Simulation summary

LDA predicts that PtSnS4 (space group P2/m) (+2% equibiaxial strain in (100)) has a calculated band gap of 0.38 eV.
rSCAN gives Pd2CoFe (space group Cmmm) a calculated band gap of 0.00 eV.
PET-OMat-S (machine-learned potential) predicts that Co3Ti3Ge2Si (space group P-6) has a shear modulus (Hill average) of 80.46 GPa, a Young's modulus (Hill average) of 208.1 GPa, an elastic constant C11 of 260.6 GPa, an elastic constant C12 of 107.0 GPa, an elastic constant C13 of 132.6 GPa and an elastic constant C33 of 245.8 GPa.
PBEsol gives Pd2TeSe3 (space group P21) (-2.25% biaxial strain in the (010) plane, other dimensions held) a density of states within about 0.4 eV of the Fermi level of 0.540 states/eV per atom, an energy relative to the unstrained cell of 13.05 meV/atom and a mean in-plane stress, positive in tension of -5.134 GPa.